DFT results

FePd4Zn (space group #123)
functional: r²SCAN
remark: not the ground state
magnetization M: 0.00 μ_B/atom

NaO7ScV2 (space group #5)
functional: PET-OMat-S+D3(BJ) (machine-learned potential)
V/N: 13.9 A^3/atom

HLi2PSe4 (space group #1)
functional: GW (G0W0 from r2SCAN)
computed energy gap: 3.30 eV

Cu4S3 (space group I41/amd)
functional: MS-B86bl
remark: doubtful: it includes the strain energy of another functional's geometry
heat of formation: 0.06 eV/atom

Y6IrS12 (space group R-3)
functional: r²SCAN
remark: doubtful: two programs disagree under PBEsol
computed energy gap: 0.00 eV

Au2S4SiZn (space group #7)
functional: r²SCAN
calculated density: 5.753 g/cc
average nearest-neighbor distance ⟨dNN⟩: 2.207 Å
a: 6.340 Å
b-axis lattice constant: 6.527 Å
unit-cell parameter c: 10.60 Å
conventional-cell β: 125.9 deg

CdTa2Mo (space group P4/mmm), on the lattice of CdZr2Mo
functional: r²SCAN
N(E) within ~0.2 eV of EF: 0.442 states/eV per atom

Mg2O3Sn (space group #10)
functional: r²SCAN
mean bond length between the Sn site and its 6 nearest neighbours: 2.451 Å

MoWZr10 (space group #2)
functional: HSE12s
N(E) within ~0.4 eV of EF: 1.072 states/eV per atom

Ag3FrS2 (space group #164)
functional: PBEsol
remark: without LO-TO splitting
highest optical phonon frequency at Γ: 362 cm^-1

C4Cr4Sc (space group #87)
functional: SevenNet-0 (machine-learned potential)
heat of formation: -0.34 eV/atom

Al2CaTe4 (space group #97), +2% biaxial strain in the (110) plane
functional: r²SCAN
V/N: 33.0 A^3/atom